Simulation summary

| crystal | space group | system | functional | result |
|---|---|---|---|---|
| In7P2As2Sb3 | R3m | +2.4% uniaxial strain along [0001], other dimensions held | PET-OMat-S (machine-learned potential) | lowest zone-center optical phonon frequency (negative if imaginary) 22.16 cm^-1 |
| tetragonal YAg2GaS4 | I-4 | - | HSE06 | lowest zone-center optical phonon frequency (negative if imaginary) 35.41 cm^-1 |
| tetragonal NaAlGeO4 | I-4 | - | PBEsol | lowest zone-center optical phonon frequency (negative if imaginary) 125.6 cm^-1; average ε_∞ 2.662; directionally averaged long-wavelength refractive index 1.632; optical anisotropy Δn (n_e − n_o) 0.015 |
| Mg2Ni4AsP3 | Amm2 | - | r2SCAN | lowest zone-center optical phonon frequency (negative if imaginary) 79.55 cm^-1 |
| hexagonal RbScO2 | P63/mmc | pressurized to 6 GPa | r2SCAN | lowest zone-center optical phonon frequency (negative if imaginary) 78.28 cm^-1 |
| In2PbI6 | R3 | - | PET-MAD-S 1.6 (machine-learned potential) | lowest zone-center optical phonon frequency (negative if imaginary) 28.25 cm^-1 |
| cubic MgPtCuPb | F-43m | - | PET-OMAD-S (machine-learned potential) | lowest zone-center optical phonon frequency (negative if imaginary) 57.32 cm^-1 |
| half-Heusler YNiBi | F-43m | pressurized to 4 GPa | PBEsol | lowest zone-center optical phonon frequency (negative if imaginary) 164.1 cm^-1; directionally averaged lattice thermal conductivity κ_L at room temperature 11.26 W/m·K; orientation-averaged phonon thermal conductivity at room temperature for isotopically pure material 11.39 W/m·K |
| rhombohedral CsRbHCl | R3m | (0001) plane strained biaxially by +0.8% | r2SCAN | lowest zone-center optical phonon frequency (negative if imaginary) 50.36 cm^-1 |
| orthorhombic Sr2HfO4 | Pbam | (001) plane strained biaxially by -1.5% | r2SCAN | lowest zone-center optical phonon frequency (negative if imaginary) 59.44 cm^-1 |
| hexagonal VFeP | P63/mmc | - | r2SCAN | lowest zone-center optical phonon frequency (negative if imaginary) -148.8 cm^-1 |
| omega-Nb | P6/mmm | - | HSEsol | lowest zone-center optical phonon frequency (negative if imaginary) -172.2 cm^-1 |